Calculated properties

Calculations on AlRu2Si [P4/mmm] with r2SCAN yield a principal EFG component Vzz at the Ru site of -0.29 ×10²¹ V/m², an asymmetry parameter of the electric field gradient at Ru of 0.00, a magnitude of the Ru quadrupole coupling constant of 3.26 MHz, a highest nuclear quadrupole resonance frequency of ruthenium of 0.978 MHz, a principal EFG component Vzz at the Al site of 0.65 ×10²¹ V/m² and an asymmetry parameter of the electric field gradient at Al of 0.00.